Formula; Symmetry; Functional; Result; expt.
LaY15Pt16P16; Fmm2; r²SCAN; formation energy per atom -1.52 eV per atom; -
La2Pt2In; P4/mbm; r²SCAN; bulk modulus 88 GPa; -
Lu2O3; Ia-3; HSE; calculated band gap 5.39 eV; band gap = 5.5 eV
B2FeNb2; P4/mbm, no. 127; r²SCAN; cell volume per atom 11.4 Å^3/atom; -
Ga4O8Sn; C2/m, no. 12; r2SCAN+rVV10; cell volume per atom 11.4 Å^3/atom; -
Zr3AsTe3; P63/m; r2SCAN+rVV10; "calculated density 6.04 g/cc; E_compound − E_competing phases 16 meV per atom; atomisation energy per atom 5.22 eV per atom; density of states at the Fermi level 0.52 per eV per atom"; -
Ag2SiTe4Zn; I-4, no. 82; r²SCAN; "direction-averaged CLTE at 300 K (full QHA with r2SCAN) 9.8 ×10⁻⁶ K⁻¹; fraction of the positive contribution to thermal expansion canceled by modes with negative Grüneisen parameters at 300 K (r2SCAN) 18 %; minimum eigenvalue of the thermal expansion tensor at T = 300 K calculated with r2SCAN -1.6 ×10⁻⁶ K⁻¹; maximum directional CTE α_max (r2SCAN, 300 K) 14.6 ×10⁻⁶ K⁻¹"; -
Fe7O15Ti3; Cc, no. 9; r²SCAN; cell volume per atom 10.2 Å^3/atom; -